Pb3S2Se (No. 164) was studied in optB88-vdW, where its lowest optical phonon at the zone centre (negative if imaginary) equals 45.64 cm⁻¹. In3BP2As2 (No. 8) was studied in PET-MAD-S 1.6 (machine-learned potential), where its lowest optical phonon at the zone centre (negative if imaginary) equals 47.54 cm⁻¹. Ba2ZrSnO6 (P4/mmm) (at 12 GPa) was studied in DFT-PBE, where its lowest optical phonon at the zone centre (negative if imaginary) equals 98.26 cm⁻¹ and its mean electronic relative permittivity equals 4.607. Within SevenNet-0+D3(BJ) (machine-learned potential), ZrRuN2 (No. 166) (uniaxial [11-20] strain of +3%, laterally clamped) is found to have a lowest optical phonon at the zone centre (negative if imaginary) of -158.5 cm⁻¹. Within DFT (LDA), wurtzite InAs (under biaxial strain of +0.5% in the (11-20) plane) is found to have a lowest optical phonon at the zone centre (negative if imaginary) of 39.42 cm⁻¹. Within PET-MAD-S 1.6 (machine-learned potential), NbW3 (No. 40) is found to have a lowest optical phonon at the zone centre (negative if imaginary) of 101.4 cm⁻¹. Within MACE-MPA-0 (machine-learned potential), Mg3Cu2O5 (Immm) is found to have a lowest optical phonon at the zone centre (negative if imaginary) of 55.57 cm⁻¹. ordered InTe0.5S0.5 (No. 69) was studied in SevenNet-l3i5 (machine-learned potential), where its lowest optical phonon at the zone centre (negative if imaginary) equals -42.55 cm⁻¹. YAlN2 (R-3m) was studied in DFT-PBE, where its lowest optical phonon at the zone centre (negative if imaginary) equals 156.2 cm⁻¹ and its mean electronic relative permittivity equals 8.059. Within DFT-PBE, a two-dimensional structure of CrI3 is found to have a lowest optical phonon at the zone centre (negative if imaginary) of 45.93 cm⁻¹. AgLiCl2 (No. 166) was studied in PBE+D3, where its lowest optical phonon at the zone centre (negative if imaginary) equals 72.16 cm⁻¹. Within DFT-PBEsol, MgGeN2 (No. 156) (+3% strain applied along the [0001] axis) is found to have a lowest optical phonon at the zone centre (negative if imaginary) of 152.5 cm⁻¹. Within SevenNet-l3i5 (machine-learned potential), ordered Hf0.4Zr0.4Ti0.2Se2 (No. 166) (remark: doubtful: it relaxed to a cell whose proportions differ from the given one's by over 8%) is found to have a lowest optical phonon at the zone centre (negative if imaginary) of -32.95 cm⁻¹. Within MACE-MPA-0 (machine-learned potential), ordered Ta0.5Nb0.5S4 (No. 89) is found to have a lowest optical phonon at the zone centre (negative if imaginary) of 104.3 cm⁻¹. Within DFT-PBEsol, ordered GaP0.5As0.5 (No. 160) (lattice fixed to that of In2PAs) is found to have a lowest optical phonon at the zone centre (negative if imaginary) of 74.40 cm⁻¹. ordered Ga0.8In0.2As0.4Sb0.6 (No. 160) was studied in PET-MAD-S 1.6 (machine-learned potential), where its lowest optical phonon at the zone centre (negative if imaginary) equals 32.28 cm⁻¹.